First-principles data

- GdB₂/AlSb (001) interface: r2SCAN meta-GGA interface energy 0.55 J/m^2
- ErPt₂/AlSb (110) interface: r2SCAN meta-GGA interface energy 0.21 J/m^2
- PdSn/InP (110) interface: r2SCAN meta-GGA interface energy 0.68 J/m^2
- TiSi₂/InP (110) interface: r2SCAN meta-GGA interface energy 1.30 J/m^2